| crystal | symmetry | method | result |
|---|---|---|---|
| Cu2Ga2Se7Cl8 | C2/c | r²SCAN+rVV10 | effective hole mass for density of states calculations 5.3 m_0; N<sub>V</sub> (300 K) 3e+20 per cm³; E(VB) − E(VB−1) 0.00 eV |
| Cu2As4S3Cl2 | P21/m | r²SCAN+rVV10 | effective hole mass for density of states calculations 6.9 m_0; N<sub>V</sub> (300 K) 4.6e+20 per cm³; E(VB) − E(VB−1) 0.00 eV |
| BiTiAsO5 | P-1 | r²SCAN+rVV10 | effective hole mass for density of states calculations 3.4 m_0; N<sub>V</sub> (300 K) 1.6e+20 per cm³; E(VB) − E(VB−1) 0.64 eV |
| C10H8MnN6O4S2 | P-1 | r²SCAN+rVV10 | effective hole mass for density of states calculations 10 m_0; N<sub>V</sub> (300 K) 8.3e+20 per cm³; energy offset ΔE to the next same-spin valence band 0.27 eV |
| LiAuThTe3 | Cmcm | r²SCAN+rVV10 | effective hole mass for density of states calculations 1.8 m_0; N<sub>V</sub> (300 K) 6.1e+19 per cm³; E(VB) − E(VB−1) 0.28 eV |
| PdFeBr<sub>6</sub> | C2/m | r²SCAN+U+rVV10 | effective hole mass for density of states calculations 1.7 m_0; N<sub>V</sub> (300 K) 5.7e+19 per cm³; energy offset ΔE to the next same-spin valence band 0.06 eV |
| HgAuSe | C2/m | r²SCAN+rVV10 | effective hole mass for density of states calculations 0.72 m_0; N<sub>V</sub> (300 K) 1.5e+19 per cm³; E(VB) − E(VB−1) 0.85 eV |
| MgCuCl<sub>4</sub> | P2<sub>1</sub>/c | r²SCAN+rVV10 | effective hole mass for density of states calculations 5.8 m_0; N<sub>V</sub> (300 K) 3.5e+20 per cm³; energy offset ΔE to the next same-spin valence band 0.00 eV |
| LiBrO<sub>3</sub> | P2<sub>1</sub> | r²SCAN+rVV10 | effective hole mass for density of states calculations 5.1 m_0; N<sub>V</sub> (300 K) 2.9e+20 per cm³; E(VB) − E(VB−1) 0.15 eV |
| C10H22O4SeSn2 | P-1 | r²SCAN+rVV10 | effective hole mass for density of states calculations 17 m_0; N<sub>V</sub> (300 K) 1.7e+21 per cm³; E(VB) − E(VB−1) 0.00 eV |
| ZrIn<sub>2</sub>Hg<sub>2</sub>Cl<sub>6</sub> | C2/m | r²SCAN+rVV10 | effective hole mass for density of states calculations 0.64 m_0; N<sub>V</sub> (300 K) 1.3e+19 per cm³; E(VB) − E(VB−1) 0.59 eV |
| Sr(OH)<sub>2</sub>·H<sub>2</sub>O | Pmc2<sub>1</sub> | r²SCAN+rVV10 | effective hole mass for density of states calculations 4.9 m_0; N<sub>V</sub> (300 K) 2.7e+20 per cm³; E(VB) − E(VB−1) 0.05 eV |
| PtTeCl<sub>2</sub> | P-1 | r²SCAN+rVV10 | effective hole mass for density of states calculations 3.2 m_0; N<sub>V</sub> (300 K) 1.4e+20 per cm³; E(VB) − E(VB−1) 0.08 eV |
| NH4V(HPO3)2 | Cmc21 | r²SCAN+U+rVV10 | effective hole mass for density of states calculations 10 m_0; N<sub>V</sub> (300 K) 8.1e+20 per cm³; energy offset ΔE to the next same-spin valence band 0.00 eV |
| C<sub>10</sub>H<sub>12</sub>CdN<sub>10</sub>O<sub>4</sub>S<sub>2</sub> | P2<sub>1</sub>/c | r²SCAN+rVV10 | effective hole mass for density of states calculations 12 m_0; N<sub>V</sub> (300 K) 1e+21 per cm³; E(VB) − E(VB−1) 0.00 eV |
| AsO2 | Pc | r²SCAN+rVV10 | effective hole mass for density of states calculations 2.9 m_0; N<sub>V</sub> (300 K) 1.2e+20 per cm³; E(VB) − E(VB−1) 0.00 eV |
| InTl<sub>5</sub>O<sub>4</sub> | C2/m | r²SCAN+rVV10 | effective hole mass for density of states calculations 2.0 m_0; N<sub>V</sub> (300 K) 7.3e+19 per cm³; E(VB) − E(VB−1) 0.01 eV |
| AgBr<sub>2</sub>Cl<sub>6</sub> | C2/c | r²SCAN+rVV10 | effective hole mass for density of states calculations 6.9 m_0; N<sub>V</sub> (300 K) 4.6e+20 per cm³; energy offset ΔE to the next same-spin valence band 0.00 eV |
| Hg<sub>2</sub>GeO<sub>4</sub> | Fddd | r2SCAN | effective hole mass for density of states calculations 10 m_0; N<sub>V</sub> (300 K) 8e+20 per cm³; E(VB) − E(VB−1) 0.00 eV |
| CeCl2F2 | Cmmm, orthorhombic | r²SCAN+rVV10 | effective hole mass for density of states calculations 2.0 m_0; N<sub>V</sub> (300 K) 7e+19 per cm³; E(VB) − E(VB−1) 0.10 eV |
| NH4Li(H2PO4)2 | P21/c | r²SCAN+rVV10 | effective hole mass for density of states calculations 17 m_0; N<sub>V</sub> (300 K) 1.8e+21 per cm³; E(VB) − E(VB−1) 0.00 eV |
| C<sub>5</sub>H<sub>4</sub>Br<sub>13</sub>Cu<sub>5</sub>N | P-1 | r²SCAN+rVV10 | effective hole mass for density of states calculations 4.5 m_0; N<sub>V</sub> (300 K) 2.4e+20 per cm³; energy offset ΔE to the next same-spin valence band 0.02 eV; depth of the opposite-spin valence-band top below the VBM 0.30 eV |
| Hg<sub>3</sub>SbBr<sub>3</sub> | Pm | r²SCAN+rVV10 | effective hole mass for density of states calculations 0.62 m_0; N<sub>V</sub> (300 K) 1.2e+19 per cm³; E(VB) − E(VB−1) 0.54 eV |
| TlS<sub>3</sub>Br | P-1 | r²SCAN+rVV10 | effective hole mass for density of states calculations 2.0 m_0; N<sub>V</sub> (300 K) 7e+19 per cm³; E(VB) − E(VB−1) 0.00 eV |